r2SCAN with semicore states run on a-In-Ga-O (cation ratio In:Ga = 1:5), In atom (bonded to 6 O at 2.07 to 2.29 Å), pristine, quenched model 8 (remark: such values missed their lab check, which had only other elements; a learned potential made the glass) finished: C_Q (e²qQ/h) of ¹¹⁵In = 262 MHz
DD-r2SCAN run on HfZrO4 (Pc), Sc on Hf's site next to a vacancy of O, on the O site with 2 Hf + 2 Zr neighbours at a mean 2.19 Å, net spin 1 μB at charge 0 and 0 μB at charge -1, in a metastable form at charge 0 finished: generalised configuration coordinate offset ΔQ between the 0 and -1 charge states = 2.38 amu^½ Å, largest single-atom relaxation between charge states 0 and -1 = 0.11 Å
optB88-vdW//rev-vdW-DF2 run on reaction Co(CH2CHCH2)(CO)3* → Co(CH2CHCH2)(CO)2* + CO* on Si-terminated CoSi2(111) whose surface already holds 6.1 CH2CHCH2 per nm², A = 1.49 nm² (remark: the same calculation in rev-vdW-DF2 missed its lab check on clean surfaces' barriers; the surface itself rearranges; a lower path may have been missed) finished: forward barrier E_a,fwd, referenced to the adsorbed reactant = 1.25 eV, transition-state energy relative to the gas-phase reactant = 0.59 eV
r2SCAN+rVV10//rev-vdW-DF2 run on elementary step HCOOH* → HCO* + OH* over Mo(321) in the presence of 3.6 preadsorbed N(CH3)2 species per nm², A = 1.11 nm² (remark: the same calculation in rev-vdW-DF2 missed its lab check on clean surfaces' barriers; any barrier to entering the layer is left out; only an estimate, as no saddle converged) finished: transition-state energy relative to the gas-phase reactant = -1.63 eV
harmonic transition-state theory on optB88-vdW//rev-vdW-DF2 run on reaction dmap* → CH3CHCH2N(CH3)CH3* + O* on Ni/Si-terminated NiSi(010) (axes b < a < c), dmap: 1-dimethylamino-2-propoxide (remark: the same calculation in rev-vdW-DF2 missed its lab check on barriers) finished: log₁₀ of the forward rate constant k_f (s⁻¹) at 200 °C = 0.7, log₁₀ of the forward rate constant k_f (s⁻¹) at 300 °C = 3.0, log₁₀ of the forward rate constant k_f (s⁻¹) at 400 °C = 4.6, log₁₀(k_−1/s⁻¹), reverse step, per site with θ = 1 for each reacting adsorbate, T = 300 °C = -7.9
r2SCAN with HSE06 band edges run on zircon-type HfO4Si, interstitial Pt atom (Pt_i) (remark: a lower state may be missing; spin-orbit coupling matters here, and is left out; less sure for a partly filled d or f shell; a charge may not be stable; the host's gap may be too narrow) finished: (2+/1+) double donor level above the valence band = 2.85 eV, (2+/1+) double donor level below the conduction band = 4.40 eV, (1+/0) donor level above the valence band = 2.95 eV, (1+/0) donor level below the conduction band = 4.30 eV
r2SCAN+rVV10 run on H-terminated Si(100)-(2×1) (one H per dimer atom), loss peak (mostly the Si-H stretch of SiH bonded to three Si) in the infrared difference spectrum (after less before, reacting groups only, field normal to the surface, 20 cm-1 line width) of the step Si-H* + MoOCl4 → Si-MoOCl3* + HCl, simulation cell of 1.2 nm² (remark: not checked against measurements; the product may have lower forms) finished: IR intensity loss per cell (equivalent single line of the same peak height) = 87 km/mol
DFT-HSE06 run on monoclinic Ga2O3, complex of substitutional Ca on the Ga site and substitutional Be on the Ga site (Ca_Ga–Be_Ga), charge -1, spin 1/2, on the Ga site with 4 O at a mean 1.84 Å and the Ga site with 6 O at a mean 2.00 Å, about C1 symmetry, nucleus: O with 1 Be at 1.63 Å and 2 Ga at 1.84 to 1.93 Å, 2.41 Å from the atom with the most spin finished: oxygen-17 hyperfine interaction tensor eigenvalue closest to zero = -1.47 MHz, ¹⁷O principal hyperfine coupling constant (middle by magnitude) = -1.62 MHz, ¹⁷O principal hyperfine coupling constant (largest in magnitude) = -55.7 MHz, core-polarization contribution to the ¹⁷O isotropic hyperfine coupling constant = 15.1 MHz
RPBE//r2SCAN+rVV10 run on initially clean Al(100) after adsorption of 3.1 N atoms per nm², removal of one surface atom as Al(g), cell area 1.27 nm² (remark: not checked against measurements; a rebuilt layer, which a real surface needn't reach; an upper bound) finished: energy cost of removal at the easiest site found, with any ligands abstracted from the surface = 3.68 eV
r2SCAN+rVV10 run on GaMe3 adsorbed on bare monoclinic WO3(001), coverage 0.92 per nm², reacted: split into GaC2H6 (on O) and CH3 (on O), 1 Ga-C bond opened (remark: not checked against measurements; electrons probably enter the slab's conduction band, so it's sensitive to the cell and method; other products may be lower) finished: reaction energy for chemisorption from the gas, with reaction at the surface (negative = exothermic) = -1.79 eV
DFT-HSE06 run on InGaZnO4 (P2/m, monoclinic), Tc atom occupying a Ga lattice site, Ga and Zn ordered in rows, charge +1, spin 3/2, about Cs symmetry, nucleus: O with 1 Ga at 1.87 Å, 1 Tc at 1.96 Å and 1 Zn at 2.05 Å, 1.96 Å from the atom with the most spin, mean of 2 alike finished: a_iso(¹⁷O) = -16.7 MHz, axial component of the ¹⁷O hyperfine tensor, (A∥ − A_iso)/2 = 4.08 MHz, C_Q(¹⁷O) = 5.05 MHz, η_EFG = 0.02, spin-up minus spin-down electron count in the atom's Voronoi cell = 0.132 electrons, atomic s spin population ρ_s (PAW sphere) = 0.006 electrons
rev-vdW-DF2 run on hydroxylated α-Al2O3(0001), with 15.3 bridging OH per nm², band of the O-H stretch of hydrogen-bonded OH bonded to two Al (the lower in wavenumber of 2 such; one mode per cell) at the reacting site after the step O-H* + O-HfCl3* → (O)2HfCl2* + HCl (earlier: HfCl4 binds at O-H and loses Cl as HCl), 1.4 nm² cell (remark: the product may have lower forms) finished: average interatomic distance in the bonds that stretch = 0.981 Å
rev-vdW-DF2 run on SiH2Cl2(ads) → SiHCl2(ads) + H(ads) on Mo3Si(110) (Si termination, Cl precoverage 8.9 nm⁻²), A = 1.35 nm² (remark: this method missed its lab check on clean surfaces' barriers; it may split as it lands; the barrier may be too low, as DFT didn't follow the whole path) finished: forward barrier E_a,fwd, referenced to the adsorbed reactant = 1.91 eV
r2SCAN with semicore states run on amorphous In-Ga-Zn oxide (In:Ga:Zn = 3:1:1), 98 O atoms, defect-free, quenched sample 5 (remark: such values missed their lab check; a learned potential made the glass) finished: mean absolute ¹⁷O NQCC (C_Q) over all O nuclei = 3.45 MHz, mean absolute ¹⁷O quadrupolar coupling constant C_Q over the 47 sites coordinated by 3 metal atoms = 4.72 MHz, mean absolute ¹⁷O quadrupolar coupling constant C_Q over the 51 sites coordinated by 4 metal atoms = 2.28 MHz
HSE06 on r2SCAN geometries run on a-In-Ga-O (cation ratio In:Ga = 2:1), O atom (bonded to 2 In and 1 Ga; 3.52 Å from the defect) at interstitial H (charge -1; as H on metal; nearest metals Ga at 1.8 Å, In at 1.9 Å, Ga at 2.5 Å, Ga at 2.9 Å and Ga at 3.1 Å) (remark: such values missed their lab check; a learned potential made the glass; usually not the lowest form at this charge) finished: oxygen-17 quadrupolar coupling C_Q = 5.41 MHz
optB88-vdW//rev-vdW-DF2 run on adsorbed CHCOH on Ir(100) (remark: the same calculation in rev-vdW-DF2 missed its lab check) finished: binding energy to the surface (negative if bound) = -4.24 eV, formation energy E_f with respect to gaseous CH4, H2O and H2 = 1.19 eV
r2SCAN on HSE06 geometries run on monoclinic ZrO2 (P21/c), N on O's site next to Y on Zr's site, charge -1, spin 1/2, on the O site with 4 Zr at a mean 2.21 Å, about C1 symmetry, nucleus: O with 3 Zr at 2.05 to 2.17 Å, 2.85 Å from the atom with the most spin (remark: this charge is never the stable one; in a test radical the isotropic part was over 25% off the all-electron value) finished: a_iso(¹⁷O) = -8.20 MHz, axial component of the ¹⁷O hyperfine tensor, (A∥ − A_iso)/2 = -5.45 MHz
DD-RSH-CAM run on S3SeZn4 (P-43m), substitutional Er on the Zn site (Er_Zn), atomically ordered alloy finished: distance between Er and its nearest neighbor S in the +1 charge state = 2.56 Å, displacement of Er from the lattice site in charge state +1 = 0.06 Å, distance between Er and its nearest neighbor S in the -1 charge state = 2.56 Å, displacement of Er from the lattice site in charge state -1 = 0.26 Å
r2SCAN+rVV10 run on amorphous SiO2 with 4.1 OH per nm², band of the antisymmetric Si-O stretch of O bonded to two Si (one mode per cell) at the reacting site before the step O-H* + O-SiH3* → (O)2SiH2* + H2 (earlier: SiH3(NiPr2) binds at O-H and loses NiPr2 as HNiPr2), 1.5 nm² cell (remark: not checked against measurements; one small patch, and a learned potential made the glass) finished: IR intensity per cell with the field normal to the surface = 28 km/mol
HSE06 on r2SCAN+rVV10 geometries run on wurtzite AlN co-doped with Mg (8.33% of cation sites) and Si (8.33% of cation sites), (0001) epitaxial film, biaxial strain of -2%, alloy modelled by one Al40Mg4Si4N48 SQS, spatially uniform P reversal passing through hexagonal BN-like layers finished: theoretical electronic band gap (at the transition state) = 4.67 eV
DFT-r2SCAN run on B diffusion along the (10-11)[1-210] symmetric tilt grain boundary in hcp Ru (remark: this method missed its lab check) finished: E(substitutional B) − E(most stable B state there) = 0.38 eV, relative energy of interstitial B, referenced to the most stable B state there = 0.00 eV
harmonic transition-state theory on RPBE//rev-vdW-DF2 run on SiH3Cl* dissociation to SiH2Cl* and H* on the Co/Si-terminated CoSi(100) surface with 13.7 preadsorbed Si atoms per nm², A = 1.17 nm² (remark: the reactant is unbound in this method, so this means little) finished: log₁₀ of the forward rate constant k_f (s⁻¹) at 200 °C = 3.6, log₁₀ of the forward rate constant k_f (s⁻¹) at 300 °C = 4.9, log₁₀ of the forward rate constant k_f (s⁻¹) at 400 °C = 5.8
rev-vdW-DF2 run on atomic P adlayer on Al-terminated NiAl(100), A = 1.0 nm² (remark: not checked against measurements; at best metastable in rev-vdW-DF2) finished: E_f per adsorbate at 16.1 nm⁻² (average, referenced to PH3(g) and H2(g)) = -0.51 eV
RPBE run on substitutional Co on Al sites at the NiAl(110)/TaN(0001) interface (WC-type TaN, Ta-terminated), 1 solute per 1.51 nm², 13:20 surface unit cell match, twist angle 16.1°, TaN strain 1.5% and -0.6% (remark: the same calculation in r2SCAN missed its lab check; an idealized interface, with no sites tried inside the TaN; the conductor would break within itself first) finished: ΔW_sep per solute atom (Rice-Wang), solute on the NiAl fracture surface, negative for embrittlement = 0.91 eV